Simulation summary

uncoated rutile-phase GeO2(110), ordered monolayer of the carboxylic acid C13H26O2 (R-COOH → RCOO* + H*, R = dodecyl, H* on a surface anion), coverage 4.2 molecules nm⁻², 3 per surface cell | r2SCAN+rVV10 on rev-vdW-DF2 geometries (remark: not checked against measurements; sensitive to the slab's thickness; protons moved, so the layer isn't quite the equation's product) | average reaction energy per adsorbate (uncoated surface and gas as reference, negative = favourable) -2.97 eV
monoclinic hafnia (P21/c, No. 14), complex of Nb on the Hf site and In on the Hf site, M_tot = 1 μ_B at q = +1, M_tot = 0 μ_B at q = 0 | HSE06 (remark: the host itself traps this carrier about as well) | (+/0) defect level above the top of the valence band 0.40 eV | (+/0) defect level below the bottom of the conduction band 5.32 eV
substrate-free Hf0.5Zr0.5O2 film 6 cation layers thick, cut parallel to the (-111) plane of the monoclinic P21/c crystal, Hf and Zr in alternate planes, bare, doped with 1 Ce for Hf per 44 Å² cell, dopants in the outermost cation layer | r2SCAN+rVV10 (remark: not checked against measurements) | layer-resolved mean bond-vector change on doping, cation layer 1 from the dopant side 0.15 Å | layer-resolved mean bond-vector change on doping, cation layer 2 from the dopant side 0.03 Å | layer-resolved mean bond-vector change on doping, cation layer 3 from the dopant side 0.01 Å | layer-resolved mean bond-vector change on doping, cation layer 4 from the dopant side 0.00 Å | layer-resolved mean bond-vector change on doping, cation layer 5 from the dopant side 0.00 Å | layer-resolved mean bond-vector change on doping, cation layer 6 from the dopant side 0.00 Å
hydroxylated (-111) surface of monoclinic ZrO2 with 4.5 bridging OH groups per nm², N atom (bonded to H and 2 C) of intact adsorbed imidazole, at a coverage of 0.75/nm² | r2SCAN on r2SCAN+rVV10 geometries | N Bader charge (ground state) -1.33 e | Bader charge on core-ionised N, counting the hole's positive charge -1.25 e | screening electrons gained by the adsorbate with the core hole (Bader count, which overstates charge transfer) 0.12
Si substituting for Ni at the coincidence interface of Si-terminated NiSi2(111) with O-terminated α-quartz SiO2(0001), one antisite atom per 0.88 nm², matched at 7:4 surface cells, rotated by 19.1°, SiO2 strained by 2.4% and 2.4% | PBEsol (remark: the same calculation in r2SCAN missed its lab check; an idealized interface, with no sites tried inside the SiO2; the partner has distorted; the conductor would break within itself first; the bare oxygen-rich face may have a lower form) | Rice–Wang strengthening energy per antisite atom on the NiSi2 fracture surface (positive if strengthening, negative if embrittling) -1.35 eV
Ge(100)-2×1 with the dangling bond of every dimer atom saturated by one H, etch step (*Ge)2(*GeH)Ge(OH) + H2O(g) → (*Ge)(*GeH)Ge(OH)2 + *GeH (H2O breaking the Ge-Ge back bond), simulation cell of 1.28 nm² | r2SCAN+rVV10 | change in outward dipole moment per cell from the initial surface to the transition state 0.15 e Å | Hirshfeld (stockholder) charge of the reacting oxygen atom in the activated complex -0.20 e | Hirshfeld (stockholder) charge of the reacting hydrogen atom in the activated complex 0.03 e | outward supercell dipole with surface-bound products minus that of the starting surface 0.04 e Å
c-boron nitride, C on the B site, M_tot = 1 μ_B at q = 0, M_tot = 0 μ_B at q = -1 | HISS (remark: one charge is never the lowest (negative U)) | ΔQ in the one-dimensional configuration coordinate diagram (0/-1) 2.29 amu^½ Å | ΔR_max between charge states 0 and -1 0.52 Å
α-cristobalite SiO2(101) with 4.9 single silanols per nm², band of the O-H stretch of weakly hydrogen-bonded OH bonded to Hf and Si (mixed with the O-H stretch of hydrogen-bonded OH bonded to Si; one mode per cell) at the reacting site after the step O-HfCl3* + glycol → O-HfCl2(OCH2CH2OH)* + HCl (earlier: HfCl4 binds at O-H and loses Cl as HCl), 1.6 nm² cell | r2SCAN+rVV10 (remark: not checked against measurements; the product may have lower forms) | integrated IR absorption intensity per cell, polarised along the surface normal 25 km/mol
gas-phase dissociative ionization e⁻ + Hf(NMe2)3(O2CH) → Hf(NMe2)3 + O2CH⁺ (rearranged) + 2 e⁻ | B2GP-PLYP-D3(BJ)//ωB97X-D3(BJ) (remark: not checked against measurements) | thermodynamic threshold energy at 0 K 13.51 eV
wet-chemical oxidation of the Si-H bond of edge Si(OH)-H on an H-capped Si₁₀ cluster approximating a Si(100) surface, by H2O2 with added HCl, in water, 3 additional explicit water molecules, 1 M preassociated etchant, stepwise oxidation | ωB97M-V/SMD//B3LYP-D4 (remark: this method missed its lab check; in ωB97M-V/SMD it lies below a neighboring minimum, so is no barrier from that side) | relative Gibbs energy of TS2 (hydrogen transfer, 25 °C, separated reactants as zero) 39.7 kJ/mol
non-crystalline In–Ga–Zn oxide with [In]:[Ga]:[Zn] = 3:1:1, O atom (neighbours Ga at 1.90 Å (which has 4 O), In at 2.15 Å (5 O), In at 2.32 Å (6 O), In at 2.32 Å (6 O); 2.04 Å from the defect) at an O vacancy (charge +2; the missing O was bonded to 2 In and 1 Ga; nearest metals Ga at 1.8 Å, In at 2.0 Å, In at 2.5 Å, In at 3.4 Å and Zn at 3.5 Å) | r2SCAN (remark: such values missed their lab check; a learned potential made the glass; includes a lasting rearrangement of the glass) | electric quadrupole coupling constant C_Q of the O-17 nucleus -2.70 MHz | EFG tensor asymmetry 0.35
a single Ni adatom on Rh(111) | transition-state theory on RPBE with PBEsol's prefactor (remark: the same calculation in r2SCAN+rVV10 missed its lab check on barriers; only a scale, as the barrier is under 3 kT) | single-path hopping rate in the most favorable direction at 400 °C 2.1e+11 s⁻¹